Al2O3 layer on the (110) surface of In0.5Ga0.5As, Ga atom (bonded to 1 F at 1.92 Å and 3 As at 2.43 to 2.57 Å; bonded to the added F; 1.4 Å into the In0.5Ga0.5As from the interface) at an As dangling bond (backed by two Ga and one In) with added F (charge -2; 1.7 Å into the In0.5Ga0.5As from the interface) in a stack by HSE06 hybrid DFT (remark: one small model of the interface; the alloy is an ordered stand-in; the passivant doesn't stay bonded at the defect; the defect has rebonded away from its first site) -> IAO atomic charge of gallium in the electronic ground state 0.39 e
pseudomorphic Al0.25Ga0.75N on GaN(0001), Ga atom (bonded to 4 N at 1.91 to 1.96 Å; 3.7 Å from the defect's centre; 3.6 Å into the Al0.25Ga0.75N from the interface at the N face (000-1) of GaN) at interstitial H (charge -1; 0.3 Å into the Al0.25Ga0.75N from the interface at the N face (000-1) of GaN) in a stack by HSE06 hybrid DFT (remark: one small model of the interface; the alloy is an ordered stand-in) -> IAO atomic charge of gallium in the electronic ground state 0.85 e
SiO2 on the polar faces of GaN, Ga atom (bonded to 3 N at 1.87 to 1.89 Å; 2.3 Å from the defect's centre; 1.1 Å into the GaN from the interface at the Ga face (0001) of GaN) at an O vacancy (charge +2; 0.7 Å into the amorphous SiO2 from the interface at the Ga face (0001) of GaN) in a stack by HSE06 hybrid DFT (remark: one small model of the interface) -> IAO atomic charge of gallium in the electronic ground state 0.94 e